We ran r2SCAN with semicore states on an O atom (bonded to 3 Ga at 1.81 to 2.14 Å) in a-GaZnO (Ga:Zn = 5:1) (defect-free, quenched sample 7) (remark: such values missed their lab check; a learned potential made the glass) and found that its quadrupole coupling C_Q of ¹⁷O is 3.54 MHz.